First-principles data

Q: What does r²SCAN give for an O atom (bonded to 3 In; to 4 In without the defect; 3.31 Å from the defect) at an O vacancy (charge +2; the missing O was bonded to 3 In and 1 Ga; nearest metals Ga at 2.1 Å, In at 2.5 Å, In at 2.5 Å, In at 2.7 Å and In at 3.3 Å) in amorphous indium gallium zinc oxide with an atomic ratio of In:Ga:Zn = 3:1:1 (remark: such values missed their lab check; a learned potential made the glass)?
A: The ¹⁷O quadrupole coupling constant (C_Q) is 4.26 MHz and the quadrupolar asymmetry parameter ηQ is 0.86.

Task: estimate the r²SCAN result for an O atom (bonded to 1 In, 1 Ga and 2 Zn at 1.82 to 2.31 Å) in amorphous InGaZnO₄ quenched at 3 K/ps (pristine, quenched model 5) (remark: such values missed their lab check; a learned potential made the glass).
Answer: ¹⁷O quadrupole coupling constant (C_Q) 3.34 MHz and quadrupolar asymmetry parameter ηQ 0.45

Q: What does HSE06 on r2SCAN geometries give for an O atom (neighbours In at 1.99 Å (which has 4 O), In at 2.05 Å (5 O), In at 2.13 Å (6 O); 2.01 Å from the defect) at an O vacancy (charge +2; the missing O was bonded to 3 In; nearest metals In at 2.2 Å, In at 2.3 Å, In at 2.3 Å, In at 3.6 Å and In at 3.6 Å) in a-In-Ga-O (cation ratio In:Ga = 3:1) (remark: such values missed their lab check; a learned potential made the glass)?
A: The ¹⁷O quadrupole coupling constant (C_Q) is 5.93 MHz and the quadrupolar asymmetry parameter ηQ is 0.31.

Task: estimate the HSE06 on r2SCAN geometries result for an O atom (bonded to 1 In and 2 Ga; 3.65 Å from the defect) at interstitial H (charge +1; as a hydroxyl; nearest metals Ga at 2.5 Å, Zn at 2.7 Å, In at 2.8 Å, Ga at 3.4 Å and Ga at 3.4 Å) in amorphous indium gallium zinc oxide with an atomic ratio of In:Ga:Zn = 1:3:2 (remark: such values missed their lab check; a learned potential made the glass).
Answer: ¹⁷O quadrupole coupling constant (C_Q) 6.25 MHz

Q: What does HSE06 on r2SCAN geometries give for an O atom (bonded to 3 Ga at 1.88 to 2.06 Å) in amorphous Ga2O3 (defect-free, quenched sample 1) (remark: such values missed their lab check; a learned potential made the glass)?
A: The ¹⁷O quadrupole coupling constant (C_Q) is 5.20 MHz.

Q: What does r²SCAN give for an O atom (bonded to 4 Zn; 3.78 Å from the defect) at an O vacancy holding one H (charge -1; as H on metal; the missing O was bonded to 1 In and 3 Zn; nearest metals In at 1.4 Å, Zn at 1.8 Å, Zn at 2.1 Å, Zn at 2.7 Å and Zn at 3.3 Å) in a-In-Zn-O (cation ratio In:Zn = 1:3) (remark: such values missed their lab check; a learned potential made the glass; it may ionize in a larger cell; metals trap two of the electrons, and in HSE06 such forms are almost never as stable as charge +1)?
A: The ¹⁷O quadrupole coupling constant (C_Q) is 3.33 MHz and the quadrupolar asymmetry parameter ηQ is 0.46.

Q: What does LAK on r2SCAN geometries give for an O atom (bonded to 2 In and 2 Ga at 1.86 to 2.49 Å) in amorphous indium gallium zinc oxide with an atomic ratio of In:Ga:Zn = 3:2:1 (pristine, quenched model 1) (remark: such values missed their lab check; a learned potential made the glass; the sign means little, as η is near 1)?
A: The ¹⁷O quadrupole coupling constant (C_Q) is -2.93 MHz.

Q: What does LAK on r2SCAN geometries give for an O atom (bonded to 1 In and 4 Zn; to 1 In and 3 Zn without the defect; 3.52 Å from the defect) at an O vacancy (charge +2; the missing O was bonded to 2 In, 1 Ga and 1 Zn; nearest metals In at 1.9 Å, Zn at 2.0 Å, Ga at 2.4 Å, In at 2.6 Å and Zn at 3.2 Å) in amorphous In-Ga-Zn oxide (In:Ga:Zn = 1:1:4) (remark: such values missed their lab check; a learned potential made the glass)?
A: The ¹⁷O quadrupole coupling constant (C_Q) is -2.36 MHz.

Task: estimate the HSE06 on r2SCAN geometries result for an O atom (bonded to 1 In, 1 Ga and 2 Zn; 3.91 Å from the defect) at interstitial H (charge -1; as H on metal; nearest metals In at 1.8 Å, In at 2.0 Å, Ga at 2.8 Å, Zn at 3.3 Å and Zn at 3.4 Å) in amorphous In-Ga-Zn oxide (In:Ga:Zn = 4:2:3) (remark: such values missed their lab check; a learned potential made the glass; usually not the lowest form at this charge; includes a lasting rearrangement of the glass).
Answer: ¹⁷O quadrupole coupling constant (C_Q) -1.95 MHz

Task: estimate the LAK on r2SCAN geometries result for an O atom (bonded to 4 In; 3.74 Å from the defect) at interstitial H (charge +1; as a hydroxyl; nearest metals In at 2.6 Å, In at 2.6 Å, In at 2.7 Å, In at 2.8 Å and Zn at 3.5 Å) in amorphous indium gallium zinc oxide with an atomic ratio of In:Ga:Zn = 5:1:6 (remark: such values missed their lab check; a learned potential made the glass; includes a lasting rearrangement of the glass).
Answer: ¹⁷O quadrupole coupling constant (C_Q) 2.04 MHz

Q: What does LAK on r2SCAN geometries give for an O atom (bonded to 1 In and 2 Ga; 2.70 Å from the defect) at an O vacancy (charge +2; the missing O was bonded to 1 In and 2 Ga; nearest metals Ga at 2.3 Å, Ga at 2.4 Å, In at 2.4 Å, Ga at 3.1 Å and Ga at 3.1 Å) in amorphous In-Ga oxide (In:Ga = 2:1) (remark: such values missed their lab check; a learned potential made the glass; the structure isn't a minimum in HSE06; includes a lasting rearrangement of the glass)?
A: The ¹⁷O quadrupole coupling constant (C_Q) is 4.14 MHz.

Q: What does r²SCAN give for an O atom (bonded to 1 Ga and 2 Zn; 3.45 Å from the defect) at an O vacancy holding one H (charge +1; as H on metal; the missing O was bonded to 4 Zn; nearest metals Zn at 1.7 Å, Zn at 2.1 Å, Zn at 2.7 Å, Zn at 2.7 Å and Ga at 3.2 Å) in a-Ga-Zn-O (cation ratio Ga:Zn = 1:5) (remark: such values missed their lab check; a learned potential made the glass)?
A: The ¹⁷O quadrupole coupling constant (C_Q) is 4.84 MHz and the quadrupolar asymmetry parameter ηQ is 0.65.